| compound | space group | system | functional | work function Φ [eV] | experiment |
|---|---|---|---|---|---|
| CaInMg (10-10) surface | P-62m, hexagonal | 6.9 Å film | vdW-DF2 | 2.42 | - |
| Ti3Mo2Al | P4/mmm | (101) surface, 12.1 Å film | DFT-PBEsol | 3.58 | - |
| 4H-Ag (10-11) surface | P6<sub>3</sub>/mmc, hexagonal | 4.2 Å film | DFT-HSE06 | 4.47 | Ag (Fm-3m): work function = 4.26 eV (pure bulk) |
| RuCu5 | C2/m | (100) surface, 3.8 Å film | DFT-PBEsol | 4.89 | - |